Computed values

| Crystal | Symmetry | System | Theory | Remark | Result |
|---|---|---|---|---|---|
| bare (111)-oriented nickel surface | - | ordered monolayer of the phosphonic acid C8H19O3P (R-PO(OH)2 → RPO3* + H2, R = octyl), coverage 3.85 molecules nm⁻², 1 per surface cell | rev-vdW-DF2 | not checked against measurements | average reaction energy per adsorbate (uncoated surface and gas as reference, negative = favourable) -0.97 eV; area-normalized reaction energy with respect to the uncoated substrate and the vapor (negative values favorable) -3.7 eV/nm²; substrate work function before coating 5.37 eV |
| tetragonal ordered Ga₀.₅Al₀.₅Sb | P4̄m2, no. 115 | Pt_Al, alloy with ordered site occupancies | r2SCAN+rVV10 | the spin is unsure; this charge state isn't settled | local magnetic moment on the Pt atom in charge state 0, within its PAW sphere 0.24 μB |
| IrF₆(ads) → IrF₅(ads) + F(ads) on Si-terminated IrSi(011), axes b < a < c, at an Cl precoverage of 7.6 nm⁻² | - | lateral cell area: 1.57 nm² | r2SCAN+rVV10//rev-vdW-DF2 | the same calculation in rev-vdW-DF2 missed its lab check on clean surfaces' barriers; the barrier may be too high, as the path starts above the reactants' lowest state; the layer rearranges into a higher form than its reference, and a lower one may exist; the saddle is mainly another motion than the bond's breaking; the clean surface's value is doubtful | difference in gas-referenced transition-state energy between the covered and clean surfaces (covered − clean) 2.22 eV |
| polar orthorhombic (Pca21) Hf₀.₅Zr₀.₅O₂ | - | +1% biaxially strained (101) film, disorder represented by a single Hf₁₆Zr₁₆O₆₄ SQS, concerted polarization flip along the tetragonal pathway | LDA | not checked against measurements | activation barrier for ferroelectric switching 51.2 meV per formula unit; P_s along c (ΔP/2) 54.2 μC cm⁻² |
| silylation channel of the gas-phase MoOCl₃ + SiH₂Cl₂ reaction leading to MoO(SiHCl₂)Cl₂ + HCl | - | - | transition-state theory with Eckart tunneling on PW6B95-D3(BJ)//ωB97X-D3(BJ) | not checked against measurements | base-10 logarithm of the limiting high-pressure rate constant k_∞ in cm³ molecule⁻¹ s⁻¹ at 100 °C -30.4; base-10 logarithm of the limiting high-pressure rate constant k_∞ in cm³ molecule⁻¹ s⁻¹ at 200 °C -27.2; base-10 logarithm of the limiting high-pressure rate constant k_∞ in cm³ molecule⁻¹ s⁻¹ at 300 °C -25.1; base-10 logarithm of the limiting high-pressure rate constant k_∞ in cm³ molecule⁻¹ s⁻¹ at 400 °C -23.5 |
| β-silicon nitride | P6₃/m, no. 176 | C_Si–Ge_Si pair, total spin moment of 0 μB in the 0 charge state and 1 μB in the -1 charge state, with a metastable structure in the 0 charge state | HISS | this method missed its lab check | (0/-) charge transition level above the VBM 4.51 eV; (0/-) charge transition level below the CBM 2.11 eV |
| zinc-blende gallium phosphide | F4̄3m, no. 216 | Pt_Ga, charge -2, spin 1/2, about Cs symmetry, nucleus: Ga with 4 P at 2.32 to 2.38 Å, 3.72 Å from the atom with the most spin, mean of 3 alike | PBEsol on HSE06 geometries | - | Voronoi spin population of the atom 0.026 electrons |
| non-crystalline HfO₂ layer over a non-crystalline InGaZn₄O₇ underlayer | - | Zn atom (bonded to 4 O at 1.93 to 2.03 Å; 2.7 Å from the defect's centre; 0.3 Å into the amorphous HfO2 from the interface) at an O vacancy (charge +2; 2.0 Å into the amorphous InGaZn4O7 from the interface) in a stack | HSE06 | one small model of the interface; includes a wider rearrangement of the stack; atoms move off their sites | ground-state IAO charge of Zn 1.51 e |